Computed values

Within MACE-MPA-0+D3(BJ) (machine-learned potential), the B_O defect in tetragonal BaO2 (1 out of 16) (remark: doubtful) is found to have a ΔE_sub of 2.10 eV. Within SevenNet-l3i5 (machine-learned potential), the F_O defect (4-fold site) in ThLi2Rb2O4 [C2/m] (1 out of 16) is found to have a ΔE_sub of -0.70 eV. Pb substituting for In (site 2 of 3) in InGaN2 [Pm] (1 in 6) was studied in DFT-HSE06, where its ΔE_sub equals 2.59 eV. Within DFT-PBEsol, Sc substituting for Zn in ZnWO4 [P2/c] (1 in 4) is found to have a ΔE_sub of -4.10 eV. The Sb_Si defect in ZrCaSi2O7 [C2] (1 out of 6) was studied in DFT-r2SCAN, where its ΔE_sub equals 6.75 eV. Within DFT-HSE06, the F_O defect in AuO [I41/a] (1 out of 16) (remark: doubtful: the k-mesh, or the interpolation on it, may be too coarse) is found to have a ΔE_sub of 0.06 eV. The Ti_V defect in AlV4Se8 [F-43m] (1 out of 8) was studied in DFT-r2SCAN (remark: doubtful: the reference from which the result counts may be unsound), where its ΔE_sub equals -1.66 eV. The Au_Ti defect (site 2 of 2) in D024 Pd3Ti (1 out of 12) was studied in WC (remark: doubtful: it includes the strain energy of another functional's geometry), where its ΔE_sub equals 1.79 eV. Within MACE-MPA-0 (machine-learned potential), the In_Ta defect (7-fold site) in Ta3B4 [Immm] (1 out of 15) is found to have a ΔE_sub of 4.27 eV. The Y_Sc defect in HfSc2N2 [R-3m] (1 out of 14) was studied in DFT-HSE06 (remark: doubtful: it includes the strain energy of another functional's geometry), where its ΔE_sub equals 0.62 eV. Within DFT-r2SCAN, the Ge_Si defect (next to 8 Nb and 2 Si) in Nb4TaSi3 [C2/c] (1 out of 12) is found to have a ΔE_sub of 0.63 eV. Within DFT-HSE06, Sb substituting for Sn in Ba2Ga3Sn [Pmm2] (1 in 4) is found to have a ΔE_sub of -0.37 eV. Within DFT-HSE06, Ni substituting for Pt in TiTaPtAl3 [Amm2] (1 in 6) is found to have a ΔE_sub of 1.40 eV. Within PET-OMat-S (machine-learned potential), the Mn_Al defect (next to 9 Al and 3 Mo) in Al5Mo [C2/c] (1 out of 30) is found to have a ΔE_sub of 0.47 eV. Within DFT-r2SCAN, the Au_Zn defect in SnIn2ZnAs4 [I-42m] (1 out of 4) is found to have a ΔE_sub of 1.33 eV. The As_Se defect (site 2 of 2) in W3Se2Te4 [P3m1] (1 out of 8) was studied in MACE-MPA-0 (machine-learned potential) (remark: doubtful: it includes the strain energy of another functional's geometry), where its ΔE_sub equals 1.25 eV. Mg substituting for Zr in ZrS [P4/nmm] (1 in 16) was studied in DFT-PBEsol (remark: doubtful), where its ΔE_sub equals 0.98 eV. Within DFT-PBEsol, Ni substituting for Cu in SrCuGe [P4/nmm] (1 in 8) is found to have a ΔE_sub of -0.16 eV. The Si_P defect (site 4 of 4) in Nb8As3P5 [Amm2] (1 out of 10) was studied in r2SCAN+D3(BJ)-ATM, where its ΔE_sub equals 1.74 eV. Within vdW-DF3-opt2, the Zn_Ga defect in Ga2IrBa [P63/mmc] (1 out of 16) is found to have a ΔE_sub of 0.51 eV. Within DFT-r2SCAN, Ge substituting for Al in K3AlO3 [C2/m] (1 in 4) is found to have a ΔE_sub of 4.50 eV. The Nb_W defect in B2 MoW (1 out of 16) was studied in DFT-PBEsol (remark: doubtful), where its ΔE_sub equals -0.46 eV. Within DFT-r2SCAN, the Sb_Cd defect in Zn4CdSeTe4 [Cm] (1 out of 5) is found to have a ΔE_sub of 2.75 eV. Within DFT-r2SCAN, the Zn_Fe defect in FeAcSrO4 [I4mm] (1 out of 5) is found to have a ΔE_sub of 0.03 eV.